Simulation summary

HSE06 gives the point defect Cl(C) in cubic diamond (carbon) (charge +1, spin 1, about C2v symmetry, nucleus: C with 4 C at 1.52 to 1.55 Å, 2.26 Å from the atom with the most spin, mean of 2 alike) a carbon-13 contact hyperfine coupling of 14.1 MHz, a ¹³C anisotropic hyperfine parameter b (A∥ = a + 2b) of 1.23 MHz, an integrated spin magnetization in the atom's Voronoi volume of 0.023 electrons, a net s-electron spin within the atom's projector augmented-wave sphere of 0.004 electrons and an atomic p spin population ρp (PAW sphere) of 0.009 electrons.
r2SCAN on HSE06 geometries predicts that the (C(O) + Ge(Si)) complex in alpha-quartz silicon(IV) oxide (charge -1, spin 1/2, about C1 symmetry, nucleus: C with 1 Si at 1.76 Å and 1 Ge at 1.82 Å, part of the defect and with the most spin) (remark: in a test radical the isotropic part was over 25% off the all-electron value) has a carbon-13 contact hyperfine coupling of 122 MHz and a ¹³C anisotropic hyperfine parameter b (A∥ = a + 2b) of 67.5 MHz.
HSE06 predicts that the point defect B(C) in 4H-carborundum (4H polytype, charge +1, spin 1, on the quasi-cubic site of C, about Cs symmetry, nucleus: C with 4 Si at 1.89 to 1.90 Å, 3.08 Å from the atom with the most spin, mean of 2 alike) (remark: the ground state is unsure) has a carbon-13 contact hyperfine coupling of 6.46 MHz, a ¹³C anisotropic hyperfine parameter b (A∥ = a + 2b) of 5.16 MHz, an integrated spin magnetization in the atom's Voronoi volume of 0.105 electrons, a net s-electron spin within the atom's projector augmented-wave sphere of 0.004 electrons and an atomic p spin population ρp (PAW sphere) of 0.065 electrons.
HSE06 gives the (C(O) + V(O)) complex in corundum (aluminum(III) oxide) (charge -1, spin 1/2, about C1 symmetry, nucleus: C with 4 Al at 1.85 to 1.91 Å, part of the defect, 4.03 Å from the atom with the most spin) a carbon-13 contact hyperfine coupling of 46.4 MHz, a ¹³C anisotropic hyperfine parameter b (A∥ = a + 2b) of 18.8 MHz, an integrated spin magnetization in the atom's Voronoi volume of 0.192 electrons, a net s-electron spin within the atom's projector augmented-wave sphere of 0.010 electrons and an atomic p spin population ρp (PAW sphere) of 0.107 electrons.
r2SCAN on HSE06 geometries predicts that the (C(Si) + Co(i)) complex in c-elemental silicon (charge 0, spin 1/2, about C2v symmetry, nucleus: C with 4 Si at 1.97 to 1.99 Å, part of the defect, 3.12 Å from the atom with the most spin) (remark: in a test radical the isotropic part was over 25% off the all-electron value) has a carbon-13 contact hyperfine coupling of -48.3 MHz and a ¹³C anisotropic hyperfine parameter b (A∥ = a + 2b) of 0.46 MHz.
r2SCAN on HSE06 geometries predicts that the point defect C(N) in wurtzite aluminium nitride (#186) (charge +1, spin 1, about C1 symmetry, nucleus: C with 4 Al at 1.97 to 2.15 Å, part of the defect and with the most spin) (remark: in a test radical the isotropic part was over 25% off the all-electron value) has a carbon-13 contact hyperfine coupling of 61.0 MHz and a ¹³C anisotropic hyperfine parameter b (A∥ = a + 2b) of -28.5 MHz.
DD-PBE0 on HSE06 geometries predicts that the (C(Si) + O(N)) complex in β-trisilicon tetranitride (charge 0, spin 1/2, on the N site with 3 Si at a mean 1.73 Å, about Cs symmetry, nucleus: C with 3 N at 1.44 to 1.46 Å, part of the defect and with the most spin) has a carbon-13 contact hyperfine coupling of 202 MHz, a ¹³C anisotropic hyperfine parameter b (A∥ = a + 2b) of 74.6 MHz and an integrated spin magnetization in the atom's Voronoi volume of 0.644 electrons.